Ba2ErCu3O7 (space group Pmmm, orthorhombic) by r²SCAN -> net moment of the non-4f electrons 0.00 μB per formula unit
Pd15Ga4Bi (space group P4/mmm, tetragonal) by r²SCAN -> real dielectric function ε_1(633 nm) -5.0, imaginary part of the relative permittivity at 633 nm 32
BaScBi3 (space group Pbcm, orthorhombic) by r2SCAN+rVV10 -> mean atoms-in-molecules (AIM) charge on Ba 1.26 e, mean atoms-in-molecules (AIM) charge on Sc 1.47 e, mean atoms-in-molecules (AIM) charge on Bi -0.91 e
inverse spinel nickel gallium oxide (space group Imma, orthorhombic) by r2SCAN+U -> m_h* along a 0.83 m₀, hole eff. mass (b direction) 7.6 m₀
YMo16O44 (space group P1, triclinic) by r2SCAN+U -> μ_0M_s 0.012 T
ZrAuZn2 (space group F-43m) by r²SCAN -> density of states at the Fermi level 0.32 per eV per atom
SrCa3Sn12 (space group P4/mmm, tetragonal) by r²SCAN -> Sr 4d projected DOS at the Fermi level (states/eV per Sr atom) 0.21, Ca 3d projected DOS at the Fermi level (states/eV per Ca atom) 0.19, Sn 5s projected DOS at the Fermi level (states/eV per Sn atom) 0.029, Sn 5p projected DOS at the Fermi level (states/eV per Sn atom) 0.23
KPd2Te3 (space group R-3m, rhombohedral) by r2SCAN+rVV10 -> E_form -0.59 eV atom⁻¹